{"compound": "delta-TaNi3", "system": "r2SCAN-relaxed structure, a < c < b", "method": "r²SCAN + SOC + Boltzmann transport with a constant relaxation time", "remark": "the same calculation in r2SCAN missed its lab check on Hall coefficients for a constant mean free path; so anisotropic that a polycrystal's value can lie far from the mean", "ordinary low-field Hall coefficient RH for B ∥ a at 295 K (negative for electrons) [×10⁻¹⁰ m³/C]": 8.21, "ordinary low-field Hall coefficient RH for B ∥ b at 295 K (negative for electrons) [×10⁻¹⁰ m³/C]": 3.06, "normal Hall coefficient at 295 K in a weak magnetic field parallel to c (negative for n-type conduction) [×10⁻¹⁰ m³/C]": 2.95, "orientationally averaged weak-field ordinary Hall coefficient at 295 K [×10⁻¹⁰ m³/C]": 4.74}
{"compound": "Zr2PbC", "space_group": "P63/mmc, No. 194", "system": "structure optimized with r2SCAN", "method": "r²SCAN + SOC + Boltzmann transport with a constant relaxation time", "remark": "the same calculation in r2SCAN missed its lab check on Hall coefficients for a constant mean free path; so anisotropic that a polycrystal's value can lie far from the mean", "ordinary low-field Hall coefficient RH for B ∥ a at 295 K (negative for electrons) [×10⁻¹⁰ m³/C]": -8.14, "normal Hall coefficient at 295 K in a weak magnetic field parallel to c (negative for n-type conduction) [×10⁻¹⁰ m³/C]": -1.46, "orientationally averaged weak-field ordinary Hall coefficient at 295 K [×10⁻¹⁰ m³/C]": -5.92}
{"compound": "β-copper(II) selenide", "system": "crystal structure from r²SCAN, cell edges a, b, c in order of increasing length", "method": "PBEsol + Boltzmann transport with a constant mean free path", "remark": "the same calculation in r2SCAN missed its lab check; a component's sign depends on the scattering that is assumed; so anisotropic that a polycrystal's value can lie far from the mean", "ordinary low-field Hall coefficient RH for B ∥ a at 295 K (negative for electrons) [×10⁻¹⁰ m³/C]": 0.854, "ordinary low-field Hall coefficient RH for B ∥ b at 295 K (negative for electrons) [×10⁻¹⁰ m³/C]": 8.65, "normal Hall coefficient at 295 K in a weak magnetic field parallel to c (negative for n-type conduction) [×10⁻¹⁰ m³/C]": 7.64, "orientationally averaged weak-field ordinary Hall coefficient at 295 K [×10⁻¹⁰ m³/C]": 5.71}
{"compound": "PtPb4", "space_group": "P4/nbm, No. 125", "system": "structure optimized with r2SCAN", "method": "PBEsol + Boltzmann transport with a constant mean free path", "remark": "the same calculation in r2SCAN missed its lab check; the mean Hall coefficient's sign depends on the scattering that is assumed", "ordinary low-field Hall coefficient RH for B ∥ a at 295 K (negative for electrons) [×10⁻¹⁰ m³/C]": -2.36, "normal Hall coefficient at 295 K in a weak magnetic field parallel to c (negative for n-type conduction) [×10⁻¹⁰ m³/C]": -5.15, "orientationally averaged weak-field ordinary Hall coefficient at 295 K [×10⁻¹⁰ m³/C]": -3.29}
{"compound": "CrB-type HfAl", "system": "r2SCAN-relaxed structure, a < c < b", "method": "LAK + Boltzmann transport with a constant relaxation time", "remark": "the same calculation in r2SCAN missed its lab check on Hall coefficients for a constant mean free path; so anisotropic that a polycrystal's value can lie far from the mean", "ordinary low-field Hall coefficient RH for B ∥ a at 295 K (negative for electrons) [×10⁻¹⁰ m³/C]": 10.4, "ordinary low-field Hall coefficient RH for B ∥ b at 295 K (negative for electrons) [×10⁻¹⁰ m³/C]": 0.772, "normal Hall coefficient at 295 K in a weak magnetic field parallel to c (negative for n-type conduction) [×10⁻¹⁰ m³/C]": 0.993, "orientationally averaged weak-field ordinary Hall coefficient at 295 K [×10⁻¹⁰ m³/C]": 4.05}
{"compound": "Sc2Pd", "space_group": "Fd-3m, No. 227", "system": "structure optimized with r2SCAN", "method": "HSE06 + Boltzmann transport with a constant mean free path", "remark": "the same calculation in r2SCAN missed its lab check; it has a gap, or nearly one, in some functional, so may be no metal", "initial slope dρ_H/dB of the ordinary Hall resistivity at 295 K (negative if electron-like) [×10⁻¹⁰ m³/C]": 1.60}
{"compound": "RuSn2", "space_group": "I4/mcm, No. 140", "system": "structure optimized with r2SCAN", "method": "HSE06 + Boltzmann transport with a constant relaxation time", "remark": "the same calculation in r2SCAN missed its lab check on Hall coefficients for a constant mean free path; a component's sign depends on the scattering that is assumed", "ordinary low-field Hall coefficient RH for B ∥ a at 295 K (negative for electrons) [×10⁻¹⁰ m³/C]": 1.75, "normal Hall coefficient at 295 K in a weak magnetic field parallel to c (negative for n-type conduction) [×10⁻¹⁰ m³/C]": 0.864, "orientationally averaged weak-field ordinary Hall coefficient at 295 K [×10⁻¹⁰ m³/C]": 1.46}
{"compound": "CaIr2Ge2", "space_group": "I4/mmm, No. 139", "system": "structure optimized with r2SCAN", "method": "HSE06 + Boltzmann transport with a constant relaxation time", "remark": "the same calculation in r2SCAN missed its lab check on Hall coefficients for a constant mean free path", "ordinary low-field Hall coefficient RH for B ∥ a at 295 K (negative for electrons) [×10⁻¹⁰ m³/C]": 3.59, "normal Hall coefficient at 295 K in a weak magnetic field parallel to c (negative for n-type conduction) [×10⁻¹⁰ m³/C]": -1.15, "orientationally averaged weak-field ordinary Hall coefficient at 295 K [×10⁻¹⁰ m³/C]": 2.01}
{"compound": "Rh3Pb2S2", "space_group": "R-3m", "system": "r2SCAN structure", "method": "r²SCAN + SOC + Boltzmann transport with a constant mean free path", "remark": "the same calculation in r2SCAN missed its lab check", "ordinary low-field Hall coefficient RH for B ∥ a at 295 K (negative for electrons) [×10⁻¹⁰ m³/C]": -5.78, "normal Hall coefficient at 295 K in a weak magnetic field parallel to c (negative for n-type conduction) [×10⁻¹⁰ m³/C]": -2.74, "orientationally averaged weak-field ordinary Hall coefficient at 295 K [×10⁻¹⁰ m³/C]": -4.77}
{"compound": "LuCoGe2", "space_group": "Cmcm", "system": "r2SCAN structure, axes a < c < b", "method": "HSE06 + Boltzmann transport with a constant mean free path", "remark": "the same calculation in r2SCAN missed its lab check; so anisotropic that a polycrystal's value can lie far from the mean", "ordinary low-field Hall coefficient RH for B ∥ a at 295 K (negative for electrons) [×10⁻¹⁰ m³/C]": 2.09, "ordinary low-field Hall coefficient RH for B ∥ b at 295 K (negative for electrons) [×10⁻¹⁰ m³/C]": 0.540, "normal Hall coefficient at 295 K in a weak magnetic field parallel to c (negative for n-type conduction) [×10⁻¹⁰ m³/C]": 1.57, "orientationally averaged weak-field ordinary Hall coefficient at 295 K [×10⁻¹⁰ m³/C]": 1.40}
{"compound": "YIrGe", "space_group": "Pnma, No. 62", "system": "r2SCAN cell and atomic positions, with c > a > b", "method": "LAK + Boltzmann transport with a constant mean free path", "remark": "the same calculation in r2SCAN missed its lab check; the mean Hall coefficient's sign depends on the scattering that is assumed", "ordinary low-field Hall coefficient RH for B ∥ a at 295 K (negative for electrons) [×10⁻¹⁰ m³/C]": 5.20, "ordinary low-field Hall coefficient RH for B ∥ b at 295 K (negative for electrons) [×10⁻¹⁰ m³/C]": 1.95, "normal Hall coefficient at 295 K in a weak magnetic field parallel to c (negative for n-type conduction) [×10⁻¹⁰ m³/C]": -9.92, "orientationally averaged weak-field ordinary Hall coefficient at 295 K [×10⁻¹⁰ m³/C]": -0.925}
{"compound": "V8N", "space_group": "P42/mnm, No. 136", "system": "structure optimized with r2SCAN", "method": "HSE06 + Boltzmann transport with a constant relaxation time", "remark": "the same calculation in r2SCAN missed its lab check on Hall coefficients for a constant mean free path; so anisotropic that a polycrystal's value can lie far from the mean", "ordinary low-field Hall coefficient RH for B ∥ a at 295 K (negative for electrons) [×10⁻¹⁰ m³/C]": 1.09, "normal Hall coefficient at 295 K in a weak magnetic field parallel to c (negative for n-type conduction) [×10⁻¹⁰ m³/C]": 1.89, "orientationally averaged weak-field ordinary Hall coefficient at 295 K [×10⁻¹⁰ m³/C]": 1.36}
{"compound": "LaCu4P3", "space_group": "P4/nmm, No. 129", "system": "structure optimized with r2SCAN", "method": "HSE06 + Boltzmann transport with a constant mean free path", "remark": "the same calculation in r2SCAN missed its lab check; a component's sign depends on the scattering that is assumed", "ordinary low-field Hall coefficient RH for B ∥ a at 295 K (negative for electrons) [×10⁻¹⁰ m³/C]": 17.4, "normal Hall coefficient at 295 K in a weak magnetic field parallel to c (negative for n-type conduction) [×10⁻¹⁰ m³/C]": 6.89, "orientationally averaged weak-field ordinary Hall coefficient at 295 K [×10⁻¹⁰ m³/C]": 13.9}
{"compound": "CuAu3", "space_group": "Pm-3m", "system": "r2SCAN structure", "method": "HSE06 + Boltzmann transport with a constant mean free path", "remark": "the same calculation in r2SCAN missed its lab check", "initial slope dρ_H/dB of the ordinary Hall resistivity at 295 K (negative if electron-like) [×10⁻¹⁰ m³/C]": -0.757}
{"compound": "Cu2ScAl", "space_group": "Fm-3m", "system": "r2SCAN structure", "method": "HSE06 + Boltzmann transport with a constant mean free path", "remark": "the same calculation in r2SCAN missed its lab check", "initial slope dρ_H/dB of the ordinary Hall resistivity at 295 K (negative if electron-like) [×10⁻¹⁰ m³/C]": 2.93}
{"compound": "Pd2PbBi", "space_group": "Cm", "system": "r2SCAN structure, axes c < a < b", "method": "PBEsol + Boltzmann transport with a constant relaxation time", "remark": "the same calculation in r2SCAN missed its lab check on Hall coefficients for a constant mean free path; the mean Hall coefficient's sign depends on the scattering that is assumed", "orientationally averaged weak-field ordinary Hall coefficient at 295 K [×10⁻¹⁰ m³/C]": -0.648}
{"compound": "alpha-ThSi2-type lanthanum disilicide", "system": "structure optimized with r2SCAN", "method": "PBEsol + Boltzmann transport with a constant relaxation time", "remark": "the same calculation in r2SCAN missed its lab check on Hall coefficients for a constant mean free path", "ordinary low-field Hall coefficient RH for B ∥ a at 295 K (negative for electrons) [×10⁻¹⁰ m³/C]": -2.83, "normal Hall coefficient at 295 K in a weak magnetic field parallel to c (negative for n-type conduction) [×10⁻¹⁰ m³/C]": 0.786, "orientationally averaged weak-field ordinary Hall coefficient at 295 K [×10⁻¹⁰ m³/C]": -1.63}
{"compound": "Zr5Pb3Te", "space_group": "P63/mcm", "system": "r2SCAN structure", "method": "HSE06 + Boltzmann transport with a constant relaxation time", "remark": "the same calculation in r2SCAN missed its lab check on Hall coefficients for a constant mean free path", "ordinary low-field Hall coefficient RH for B ∥ a at 295 K (negative for electrons) [×10⁻¹⁰ m³/C]": 31.1, "normal Hall coefficient at 295 K in a weak magnetic field parallel to c (negative for n-type conduction) [×10⁻¹⁰ m³/C]": -22.2, "orientationally averaged weak-field ordinary Hall coefficient at 295 K [×10⁻¹⁰ m³/C]": 13.3}
{"compound": "Nb3Ir", "space_group": "Pm-3n, No. 223", "system": "structure optimized with r2SCAN", "method": "r²SCAN + Boltzmann transport with a constant mean free path", "remark": "this method missed its lab check; the mean Hall coefficient's sign depends on the scattering that is assumed", "initial slope dρ_H/dB of the ordinary Hall resistivity at 295 K (negative if electron-like) [×10⁻¹⁰ m³/C]": -1.30}
{"compound": "BaAu2Sn2", "space_group": "P4/nmm, No. 129", "system": "structure optimized with r2SCAN", "method": "LAK + Boltzmann transport with a constant mean free path", "remark": "the same calculation in r2SCAN missed its lab check; so anisotropic that a polycrystal's value can lie far from the mean", "ordinary low-field Hall coefficient RH for B ∥ a at 295 K (negative for electrons) [×10⁻¹⁰ m³/C]": 3.78, "normal Hall coefficient at 295 K in a weak magnetic field parallel to c (negative for n-type conduction) [×10⁻¹⁰ m³/C]": -1.50, "orientationally averaged weak-field ordinary Hall coefficient at 295 K [×10⁻¹⁰ m³/C]": 2.02}
{"compound": "Lu2Pd2In", "space_group": "P4/mbm", "system": "r2SCAN structure", "method": "HSE06 + Boltzmann transport with a constant mean free path", "remark": "the same calculation in r2SCAN missed its lab check", "ordinary low-field Hall coefficient RH for B ∥ a at 295 K (negative for electrons) [×10⁻¹⁰ m³/C]": -1.86, "normal Hall coefficient at 295 K in a weak magnetic field parallel to c (negative for n-type conduction) [×10⁻¹⁰ m³/C]": -10.6, "orientationally averaged weak-field ordinary Hall coefficient at 295 K [×10⁻¹⁰ m³/C]": -4.76}
{"compound": "Pd3Bi", "space_group": "Pmma, No. 51", "system": "r²SCAN geometry, cell setting with c < b < a", "method": "PBEsol + Boltzmann transport with a constant mean free path", "remark": "the same calculation in r2SCAN missed its lab check; a component's sign depends on the scattering that is assumed", "ordinary low-field Hall coefficient RH for B ∥ a at 295 K (negative for electrons) [×10⁻¹⁰ m³/C]": -0.004, "ordinary low-field Hall coefficient RH for B ∥ b at 295 K (negative for electrons) [×10⁻¹⁰ m³/C]": -4.14, "normal Hall coefficient at 295 K in a weak magnetic field parallel to c (negative for n-type conduction) [×10⁻¹⁰ m³/C]": -1.35, "orientationally averaged weak-field ordinary Hall coefficient at 295 K [×10⁻¹⁰ m³/C]": -1.83}
{"compound": "monoclinic cobalt diantimonide", "system": "r2SCAN cell and atomic positions, with c > a > b", "method": "HSE06 + Boltzmann transport with a constant mean free path", "remark": "the same calculation in r2SCAN missed its lab check; a component's sign depends on the scattering that is assumed", "orientationally averaged weak-field ordinary Hall coefficient at 295 K [×10⁻¹⁰ m³/C]": 23.5}
{"compound": "LiB", "space_group": "P63/mmc", "system": "r2SCAN structure", "method": "PBEsol + Boltzmann transport with a constant mean free path", "remark": "the same calculation in r2SCAN missed its lab check; the lattice has imaginary phonons at 295 K in one or more functionals; the mean Hall coefficient's sign depends on the scattering that is assumed; so anisotropic that a polycrystal's value can lie far from the mean", "ordinary low-field Hall coefficient RH for B ∥ a at 295 K (negative for electrons) [×10⁻¹⁰ m³/C]": -5.71, "normal Hall coefficient at 295 K in a weak magnetic field parallel to c (negative for n-type conduction) [×10⁻¹⁰ m³/C]": -0.229, "orientationally averaged weak-field ordinary Hall coefficient at 295 K [×10⁻¹⁰ m³/C]": -3.88}